DFT results

Formula & Space group & Case & Functional & Mean lattice constant a (of the host's cell) [Å] \\
\hline
Cu & Fm$\bar{3}$m & ordered substitutional alloy with Se occupying 1/16 of the Cu sites, Cu$_{15}$Se, neutral, Im-3m symmetry & r2SCAN & 3.624 \\
titanium nitride TiN & Fm$\bar{3}$m & ordered substitutional alloy with Zr occupying 1/8 of the Ti sites, neutral Ti7ZrN8 cell of symmetry Fm-3m & r2SCAN & 4.284 \\